With SevenNet-0 (machine-learned potential), we obtain for Sc2AgGeN4 (P-6m2) (+0.75% shear, axes [0001] and [11-20]) an elastic strain energy of 0.122 meV per atom and a shearing stress of 0.387 GPa. With SevenNet-0 (machine-learned potential), we obtain for CeZr (R-3m) (+1.5% (0001) biaxial strain) an elastic strain energy of 0.335 meV per atom and a ⟨σ∥⟩ (tension positive) of 0.117 GPa. With PBE, we obtain for HfSnO4 (Cmmm) (+1.5% shear, axes [010] and [001]) an elastic strain energy of 0.798 meV per atom and a shearing stress of 1.340 GPa. With GFN1-xTB (tight binding), we obtain for CuPt-ordered Ga2PAs (R3m) (+1.5% (11-20) biaxial strain) an elastic strain energy of 4.012 meV per atom and a ⟨σ∥⟩ (tension positive) of 1.833 GPa. With MACE-MPA-0 (machine-learned potential), we obtain for TiTaVSi6 (P2) (-3% (001) biaxial strain) an elastic strain energy of 40.78 meV per atom and a ⟨σ∥⟩ (tension positive) of -16.52 GPa. With PET-MAD-S 1.6 (machine-learned potential), we obtain for AuCoAs2 (P-3m1) (+3% (10-10) biaxial strain) (remark: doubtful: the cell's symmetry or starting geometry may have kept it from a lower structure) an elastic strain energy of 8.261 meV per atom. With PET-OMat-S (machine-learned potential), we obtain for YSc2AlN4 (I4/mmm) (uniaxial strain ∥ [100]: +3%, transverse dimensions constant) an elastic strain energy of 9.381 meV per atom and a σ (uniaxial, tension positive) of 7.997 GPa. With PET-OMAD-S (machine-learned potential), we obtain for FeB-type HfSi (Pnma) (+1.5% shear strain between [010] and [100]) an elastic strain energy of 1.565 meV per atom and a shearing stress of 2.019 GPa.